| compound | symmetry | case | functional | calculated bandgap [eV] |
|---|---|---|---|---|
| BiFeLa3 | R3m | +2% biaxial strain in the (0001) plane, other dimensions held | HSE12s+SOC | 0.0 |